Task: estimate the HSE06+D3 result for CuSe<sub>2</sub>Br (space group P2<sub>1</sub>/c).
Answer: computed energy band gap 1.9 eV

Q: What does r²SCAN+rVV10 give for MgSeO3 (space group R-3)?
A: The computed energy band gap is 4.5 eV.

Task: estimate the LDA against the same mixture result for CaPt(CN)<sub>2</sub> (space group Amm2) (compare: mixture).
Answer: E(compound) − E(competing-phase mixture) in DFT-LDA 351 meV/atom

Task: estimate the r2SCAN meta-GGA result for Na2RuNbO6 (space group Fm-3m).
Answer: magnetization M 0.0 Bohr magnetons per atom